First-principles data

Crystal  Space group  Theory  Result
SrSb2F12  C2  r2SCAN+rVV10  nearest neighbours (Sb–F) 1.85 Å; nearest neighbours (Sr–F) 2.42 Å
Fe-langasite Sr3Fe3TaSi2O14  -  r2SCAN+U  nearest neighbours (Si–O) 1.60 Å; nearest neighbours (Fe–O) 1.87 Å; nearest neighbours (Ta–O) 1.98 Å; nearest neighbours (Sr–O) 2.50 Å
C8H6Br2Cu2N4  P21/c  r2SCAN+rVV10  nearest neighbours (C–H) 1.08 Å; nearest neighbours (C–N) 1.33 Å; nearest neighbours (C–C) 1.38 Å; nearest neighbours (Cu–N) 1.93 Å; nearest neighbours (Cu–Br) 2.44 Å
Ba3Sc2Cr2As2O5  I4/mmm  r²SCAN  nearest neighbours (Sc–O) 1.98 Å; nearest neighbours (Cr–As) 2.56 Å; nearest neighbours (Ba–O) 2.69 Å
PdAlTe4  C2/m  r2SCAN+rVV10  nearest neighbours (Pd–Te) 2.69 Å; nearest neighbours (Al–Te) 2.76 Å
sulvanite (Cu3VS4)  -  r²SCAN  nearest neighbours (V–S) 2.20 Å; nearest neighbours (Cu–S) 2.29 Å
MgCd7Te8  F-43m  r2SCAN+rVV10  nearest neighbours (Mg–Te) 2.79 Å; nearest neighbours (Cd–Te) 2.82 Å
V7O13  P-1  r²SCAN  nearest neighbours (V–O) 1.73 Å
YSBr  Pmmn  r2SCAN+rVV10  nearest neighbours (Y–S) 2.71 Å; nearest neighbours (Y–Br) 2.81 Å
PbAtF  P4/nmm  r2SCAN+rVV10  nearest neighbours (Pb–F) 2.55 Å; nearest neighbours (Pb–At) 3.43 Å
Sb4S3  R-3m  r2SCAN+rVV10  nearest neighbours (Sb–S) 2.68 Å; nearest neighbours (Sb–Sb) 2.84 Å
CaFeF5  P21/c  r2SCAN+U  nearest neighbours (Fe–F) 1.87 Å; nearest neighbours (Ca–F) 2.22 Å
SbAs3Se6  P21/m  r2SCAN+rVV10  nearest neighbours (As–Se) 2.40 Å; nearest neighbours (Sb–Se) 2.67 Å
La2ZnIrO6  P21/c  r²SCAN  nearest neighbours (Ir–O) 2.00 Å; nearest neighbours (Zn–O) 2.07 Å; nearest neighbours (La–O) 2.41 Å
Fe7Zn  I4/mmm  r²SCAN  nearest neighbours (Fe–Fe) 2.47 Å; nearest neighbours (Fe–Zn) 2.50 Å
Ca2PdSi  R3m  r2SCAN+rVV10  nearest neighbours (Pd–Si) 2.42 Å; nearest neighbours (Ca–Pd) 3.07 Å; nearest neighbours (Ca–Si) 3.07 Å